First-principles data

crystal & symmetry & system & method & polarization extinction ratio (PER) of the wire grid at 248 nm [dB] & wire-grid transmittance T at λ = 248 nm [%] \\
\hline
NbTiO3N & Amm2, no. 38 & - & Meep, on r2SCAN+U with the gap of HSE06 & 44.2 & 40 \\
TlSbO2 & Cc, no. 9 & - & Meep, on r2SCAN with the gap of HSE06 & 34.8 & 44 \\
Sn2OIF & Cccm & gap: HSE06, wavelength: 248, period: 100, width: 30, height: 150 & Meep, on r2SCAN with the gap of HSE06 & 44.9 & 40 \\
Ti2MgN3 & Fddd, no. 70 & - & Meep, on r2SCAN & 43.7 & 40 \\